First-principles data

* indium gallium zinc oxide in #160, iron at the zinc position, ordered cell, q = +1, 5 unpaired spins, no phonon-electron scattering, n_def = 1e20 cm⁻³, isotropic average: HSE06 (partly with r2SCAN force constants) + T-matrix and Boltzmann transport (remark: the same calculation in r2SCAN missed its lab check on dopants that give free carriers; the defect's scattering is probably a little low; leaves out scattering by the defect's spin or reorientation; the real, disordered material conducts heat much less well) lattice thermal conductivity at 300 K (free paths limited by boundaries to 20 nm) 5.63 W/(m K), lattice thermal conductivity at 300 K (free paths limited by boundaries to 100 nm) 10.1 W/(m K), lattice thermal conductivity at 300 K (free paths limited by boundaries to 1000 nm) 17.3 W/(m K)
* ZB gallium arsenide, ruthenium at the gallium position, defects of charge +1, ignoring scattering from mobile carriers: r2SCAN + T-matrix and Boltzmann transport (remark: this method missed its lab check on dopants that give free carriers; the defect's scattering is probably a little low) lattice thermal conductivity at 300 K (1e17 defects/cm³) 42.6 W/(m K), lattice thermal conductivity at 300 K (1e18 defects/cm³) 42.5 W/(m K), lattice thermal conductivity at 300 K (1e19 defects/cm³) 41.6 W/(m K), lattice thermal conductivity at 300 K (1e20 defects/cm³) 35.8 W/(m K), lattice thermal conductivity at 300 K (1e21 defects/cm³) 20.4 W/(m K)
* wurtzite AlN in P63mc, Re on Al's site, neutral, 1e20 defects/cm³, averaged over directions: PBEsol (partly with r2SCAN force constants) + T-matrix and Boltzmann transport (remark: the same calculation in r2SCAN missed its lab check) lattice thermal conductivity at 300 K (free paths limited by boundaries to 20 nm) 25.9 W/(m K), lattice thermal conductivity at 300 K (free paths limited by boundaries to 100 nm) 47.7 W/(m K), lattice thermal conductivity at 300 K (free paths limited by boundaries to 1000 nm) 65.7 W/(m K)
* 4H-silicon carbide, hafnium at the carbon position, 4H polytype, hexagonal C site, charge state +2, Hf relaxed off-center, resembling a vacancy-interstitial pair, free-carrier scattering neglected, defect concentration 1×10²⁰ cm⁻³, directionally averaged: r2SCAN + T-matrix and Boltzmann transport (remark: this method missed its lab check on dopants that give free carriers; the defect's scattering is probably a little low) lattice thermal conductivity at 300 K (with only the defect's force-constant change) 177 W/(m K)
* monoclinic HfO2 in P21/c, Sn on Hf's site, charge -2, no free-carrier scattering, 1e20 defects/cm³, averaged over directions: PBEsol (partly with r2SCAN force constants) + T-matrix and Boltzmann transport (remark: the same calculation in r2SCAN missed its lab check on dopants that give free carriers; the defect's scattering is probably a little low; the host's anharmonic force constants fit less well than usual) lattice thermal conductivity at 300 K (with only the defect's force-constant change) 10.5 W/(m K)
* alpha-alumina, nitrogen at the oxygen position, q = +5, N relaxed off-site to a vacancy–interstitial-like geometry, no electron–phonon scattering, defect density 1e20 cm⁻³, isotropic average: r2SCAN + T-matrix and Boltzmann transport (remark: this method missed its lab check on dopants that give free carriers; the defect's scattering is probably a little low) lattice thermal conductivity at 300 K (with only the defect's force-constant change) 25.3 W/(m K)
* B3 aluminum arsenide, phosphorus at the aluminum position, N_defect = 1E+20 cm-3, zero defect charge: r2SCAN + T-matrix and Boltzmann transport (remark: this method missed its lab check) lattice thermal conductivity at 300 K (free paths limited by boundaries to 20 nm) 6.58 W/(m K), lattice thermal conductivity at 300 K (free paths limited by boundaries to 100 nm) 12.3 W/(m K), lattice thermal conductivity at 300 K (free paths limited by boundaries to 1000 nm) 18.5 W/(m K)
* bixbyite indium oxide, interstitial zinc, defects of charge +2, ignoring scattering from mobile carriers: PBEsol (partly with r2SCAN force constants) + T-matrix and Boltzmann transport (remark: the same calculation in r2SCAN missed its lab check on dopants that give free carriers; the defect's scattering is probably a little low; rough, as it's largely extrapolated to long waves) lattice thermal conductivity at 300 K (1e21 defects/cm³) 4.22 W/(m K)